Computed values

Ti₂Co₃NiAl₁₀ intermetallic (#38) by rMS-RPBEl (remark: doubtful: it includes the strain energy of another functional's geometry) -> energy relative to the composition-weighted average of TiNi₂Al₅ and TiCo₂Al₅ in their I4/mmm forms 1.718 meV per atom